- orthorhombic ordered Mg0.75Cd0.25O (space group Pmn21): r2SCANh total magnetic moment per atom 0.00 μB/atom
- trigonal CoTe (space group P-3m1): r²SCAN crystal density 6.26 g/cm^3, energy relative to the most stable decomposition products 149 meV atom⁻¹, atomisation energy per atom 3.47 eV/atom, D(EF) 0.53 per eV per atom; vs observed: CoTe (B8, P63/mmc): density 8.77 g/cm³